DFT results

* MgGaVO4 in P41: r²SCAN+U quadrupole coupling size (Ga) 9.13 MHz, highest NQR line (Ga) 5.17 MHz, field gradient Vzz (V) -8.36 ×10²¹ V/m², field gradient's asymmetry (V) 0.12, quadrupole coupling size (V) 10.5 MHz, highest NQR line (V) 2.25 MHz